HSE06 on r²SCAN geometries predicts that a Zn atom (bonded to 5 O at 1.94 to 2.16 Å) in amorphous gallium zinc oxide with an atomic Ga:Zn ratio of 1:1 (pristine structure from quench run 8) (remark: such values missed their lab check; a learned potential made the glass) has an electric quadrupole interaction constant C_Q(⁶⁷Zn) of 19.8 MHz. LAK on r²SCAN geometries predicts that a Zn atom (with a share of the trapped electrons; neighbours O at 1.92, 1.99 and 2.04 Å; nearest metal Zn at 2.51 Å; 1.68 Å from the defect) at an O vacancy (charge 0; the missing O was bonded to 1 In, 1 Ga and 2 Zn; nearest metals Zn at 1.7 Å, In at 1.7 Å, Zn at 1.8 Å, Ga at 2.4 Å and Ga at 3.6 Å) in amorphous 1:4:1 indium-gallium-zinc oxide (remark: such values missed their lab check; a learned potential made the glass) has an electric quadrupole interaction constant C_Q(⁶⁷Zn) of 15.3 MHz and an EFG tensor asymmetry of 0.74. HSE06 on r²SCAN geometries predicts that a Zn atom (bonded to 4 O at 1.90 to 2.07 Å) in amorphous 5:1:6 indium-gallium-zinc oxide (pristine structure from quench run 7) (remark: such values missed their lab check; a learned potential made the glass) has an electric quadrupole interaction constant C_Q(⁶⁷Zn) of 33.3 MHz. r2SCAN meta-GGA gives a Zn atom (bonded to 5 O; 3.56 Å from the defect) at interstitial H (charge -1; as H on metal; nearest metals Zn at 1.6 Å, Zn at 1.9 Å, In at 2.2 Å, Zn at 3.0 Å and In at 3.4 Å) in amorphous indium zinc oxide with an atomic In:Zn ratio of 1:2 (remark: such values missed their lab check; a learned potential made the glass; usually not the lowest form at this charge) an electric quadrupole interaction constant C_Q(⁶⁷Zn) of -10.5 MHz and an EFG tensor asymmetry of 0.59. LAK on r²SCAN geometries gives a Zn atom (bonded to 4 O; 3.48 Å from the defect) at an O vacancy (charge +2; the missing O was bonded to 1 Ga and 2 Zn; nearest metals Zn at 2.2 Å, Zn at 2.3 Å, Ga at 2.7 Å, Ga at 3.1 Å and Zn at 3.3 Å) in amorphous gallium zinc oxide with an atomic Ga:Zn ratio of 1:5 (remark: such values missed their lab check; a learned potential made the glass; includes a lasting rearrangement of the glass) an electric quadrupole interaction constant C_Q(⁶⁷Zn) of -13.2 MHz. LAK on r²SCAN geometries predicts that a Zn atom (bonded to 4 O; 3.23 Å from the defect) at interstitial H (charge -1; as H on metal; nearest metals Zn at 1.6 Å, Zn at 1.7 Å, Zn at 2.8 Å, Zn at 2.8 Å and Ga at 2.9 Å) in amorphous 1:3:6 indium-gallium-zinc oxide (remark: such values missed their lab check; a learned potential made the glass; usually not the lowest form at this charge; includes a lasting rearrangement of the glass) has an electric quadrupole interaction constant C_Q(⁶⁷Zn) of 33.8 MHz. HSE06 on r²SCAN geometries predicts that a Zn atom (bonded to 4 O and 1 H; to 4 O without the defect; 1.85 Å from the defect) at interstitial H (charge -1; as H on metal; nearest metals Ga at 1.6 Å, Zn at 1.9 Å, Ga at 3.0 Å, Ga at 3.2 Å and Ga at 3.2 Å) in amorphous Ga-Zn oxide (Ga:Zn = 5:1) (remark: such values missed their lab check; a learned potential made the glass; usually not the lowest form at this charge) has an electric quadrupole interaction constant C_Q(⁶⁷Zn) of -13.7 MHz. HSE06 on r²SCAN geometries gives a Zn atom (with a share of the trapped electrons; neighbours O at 1.96, 2.02 and 2.10 Å; nearest metal Zn at 2.48 Å; 1.66 Å from the defect) at an O vacancy with one H 2.6 Å away (charge -1; as H on metal; the missing O was bonded to 1 Ga and 3 Zn; the metals nearest to the vacant site are Ga at 1.5 Å, Zn at 1.7 Å, Zn at 1.8 Å, Zn at 3.0 Å and Ga at 3.3 Å) in amorphous 1:3:2 indium-gallium-zinc oxide (remark: such values missed their lab check; a learned potential made the glass; metals trap two of the electrons, and in HSE06 such forms are almost never as stable as charge +1; the sign means little, as η is near 1) an electric quadrupole interaction constant C_Q(⁶⁷Zn) of 16.0 MHz and an EFG tensor asymmetry of 0.91. LAK on r²SCAN geometries predicts that a Zn atom (neighbours O at 2.07, 2.10, 2.13 and 2.27 Å; H at 1.67 Å; nearest metal In at 2.80 Å; 1.67 Å from the defect) at an O vacancy with one H 4.2 Å away (charge -1; as H on metal; the missing O was bonded to 1 In and 3 Zn; the metals nearest to the vacant site are Ga at 1.5 Å, In at 1.8 Å, Zn at 2.5 Å, Zn at 2.6 Å and Zn at 3.3 Å) in amorphous 1:1:4 indium-gallium-zinc oxide (remark: such values missed their lab check; a learned potential made the glass; metals trap two of the electrons, and in HSE06 such forms are almost never as stable as charge +1) has an electric quadrupole interaction constant C_Q(⁶⁷Zn) of -17.5 MHz and an EFG tensor asymmetry of 0.76. r2SCAN meta-GGA predicts that a Zn atom (bonded to 4 O at 1.93 to 2.08 Å) in amorphous indium zinc oxide with an atomic In:Zn ratio of 1:5 (pristine structure from quench run 4) (remark: such values missed their lab check; a learned potential made the glass; the sign means little, as η is near 1) has an electric quadrupole interaction constant C_Q(⁶⁷Zn) of 23.6 MHz and an EFG tensor asymmetry of 0.93. r2SCAN meta-GGA gives a Zn atom (bonded to 4 O; 3.59 Å from the defect) at an O vacancy (charge 0; the missing O was bonded to 3 In and 1 Zn; nearest metals In at 1.2 Å, In at 2.2 Å, In at 2.4 Å, Zn at 2.6 Å and In at 3.6 Å) in amorphous indium zinc oxide with an atomic In:Zn ratio of 2:1 (remark: such values missed their lab check; a learned potential made the glass; it may ionize in a larger cell) an electric quadrupole interaction constant C_Q(⁶⁷Zn) of 22.2 MHz and an EFG tensor asymmetry of 0.82. HSE06 on r²SCAN geometries predicts that a Zn atom (bonded to 4 O; 3.60 Å from the defect) at an O vacancy holding one H (charge -1; as H on metal; the missing O was bonded to 2 In and 1 Ga; nearest metals Ga at 1.6 Å, In at 1.6 Å, In at 2.8 Å, Ga at 3.2 Å and Zn at 3.5 Å) in amorphous 2:1:2 indium-gallium-zinc oxide (remark: such values missed their lab check; a learned potential made the glass; it may ionize in a larger cell; metals trap two of the electrons, and in HSE06 such forms are almost never as stable as charge +1) has an electric quadrupole interaction constant C_Q(⁶⁷Zn) of -20.4 MHz. HSE06 on r²SCAN geometries predicts that a Zn atom (bonded to 4 O; 2.49 Å from the defect) at interstitial H (charge -1; as a hydroxyl; nearest metals In at 2.5 Å, Zn at 2.5 Å, Zn at 2.6 Å, Zn at 2.6 Å and Zn at 2.7 Å) in amorphous indium zinc oxide with an atomic In:Zn ratio of 1:3 (remark: such values missed their lab check; a learned potential made the glass; it may ionize in a larger cell; metals trap two of the electrons, and in HSE06 such forms are almost never as stable as charge +1; includes a lasting rearrangement of the glass) has an electric quadrupole interaction constant C_Q(⁶⁷Zn) of -22.4 MHz. LAK on r²SCAN geometries predicts that a Zn atom (bonded to 4 O; 3.33 Å from the defect) at interstitial H (charge -1; as a hydroxyl; nearest metals Zn at 2.4 Å, Zn at 2.5 Å, In at 2.7 Å, In at 3.0 Å and Zn at 3.1 Å) in amorphous 5:1:3 indium-gallium-zinc oxide (remark: such values missed their lab check; a learned potential made the glass; it may ionize in a larger cell; metals trap two of the electrons, and in HSE06 such forms are almost never as stable as charge +1; the sign means little, as η is near 1) has an electric quadrupole interaction constant C_Q(⁶⁷Zn) of -22.3 MHz. HSE06 on r²SCAN geometries predicts that a Zn atom (bonded to 4 O at 1.90 to 1.97 Å) in amorphous 2:3:1 indium-gallium-zinc oxide (pristine structure from quench run 3) (remark: such values missed their lab check; a learned potential made the glass) has an electric quadrupole interaction constant C_Q(⁶⁷Zn) of 24.1 MHz. LAK on r²SCAN geometries gives a Zn atom (bonded to 4 O; 3.67 Å from the defect) at an O vacancy holding two H (charge +2; as one H on metal and a hydroxyl; the missing O was bonded to 3 In and 1 Zn; nearest metals In at 2.0 Å, Zn at 2.3 Å, In at 2.4 Å, In at 2.8 Å and Zn at 2.8 Å) in amorphous 2:1:3 indium-gallium-zinc oxide (remark: such values missed their lab check; a learned potential made the glass; the sign means little, as η is near 1) an electric quadrupole interaction constant C_Q(⁶⁷Zn) of -19.8 MHz.